| formula | symmetry | case | theory | remark | result |
|---|---|---|---|---|---|
| TiRhP | P-62m | - | WC | doubtful: it includes the strain energy of another functional's geometry | E$_f$ -1.16 eV/atom |
| Al$_3$P$_2$As | C2/m | - | PET-OMAD-S (machine-learned potential) | - | E$_f$ -0.25 eV/atom |
| DyIrSi$_3$ | I4mm | - | HSE12s | - | magnetization M 0.99 μ_B/atom |
| Sc$_3$CuO$_6$ | P-1 | - | DFT-PBEsol | doubtful | average ε$_∞$ 7.134; zero-frequency electronic refractive index (directional average) 2.671 |
| MnTaGaC | P-3m1 | - | DFT (r2SCAN) | - | density of states within about 0.2 eV of the Fermi energy 0.347 states/eV per atom; spin polarization near the Fermi level -36.20 %; maximum local spin moment 2.554 μB |
| Ti4SiC2S | P-6m2 | - | PBEsol+DMFT | - | calculated VBM–CBM gap 0.00 eV |
| Ag$_3$Cd$_2$BiO$_6$ | C2/m | -1% biaxial strain in the (010) plane | HSE12 | doubtful | calculated direct band gap 1.360 eV |
| K4OBrI | I4mm | - | DD-RSH-CAM | - | calculated VBM–CBM gap 4.45 eV |